DFT results

crystal & symmetry & case & method & result \\
\hline
monoclinic IGZO & P2/m & $\mathrm{Mg_{Zn}}$–$\mathrm{Si_{Ga}}$, row-ordered Ga/Zn, charge state +1, C1 symmetry & HSE06 at r²SCAN's lattice & average Si–O bond length over 4 bonds to the defect Si 1.659 Å \\
monoclinic zirconium dioxide & - & $\mathrm{Nb_{Zr}}$–$\mathrm{Si_{Zr}}$, C1 geometry, q = -1 & DFT-r2SCAN & average Si–O bond length over 4 bonds to the defect Si 1.671 Å; total magnetic moment (spin contribution) 2 μ_B \\
monoclinic HfO2 & P21/c & Si on Hf's site next to Sn on Hf's site, charge +1, C1 symmetry & DFT-r2SCAN & average Si–O bond length over 4 bonds to the defect Si 1.659 Å; total magnetic moment (spin contribution) 1 μ_B \\